Computed values

SrIr2Ge2 in I4/mmm | HSE06 with spin–orbit coupling | S_a (undoped, 300 K): -1 μV/K | S_a (undoped, 600 K): -2 μV/K | S_a (undoped, 900 K): -3 μV/K | undoped thermopower at 300 K with ∇T along c: 0 μV/K | undoped thermopower at 600 K with ∇T along c: 0 μV/K | undoped thermopower at 900 K with ∇T along c: -1 μV/K
ZnGaPS in R3m, electrons in the conduction band | r2SCAN with spin–orbit coupling | absolute Seebeck coefficient S(T = 600 K) at doping level N = 1e+18 cm⁻³: -569 μV/K | absolute Seebeck coefficient S(T = 600 K) at doping level N = 1e+19 cm⁻³: -373 μV/K | absolute Seebeck coefficient S(T = 600 K) at doping level N = 1e+20 cm⁻³: -192 μV/K | absolute Seebeck coefficient S(T = 600 K) at doping level N = 1e+21 cm⁻³: -84 μV/K